Simulation summary

| crystal | system | method | DOS within ~0.2 eV of EF [states/eV per atom] |
|---|---|---|---|
| ZnAgHf | (100) slab, thickness t ≈ 8 Å (ordered-cell indices), Au substitution at the outermost Ag sites | vdW-DF | 0.837 |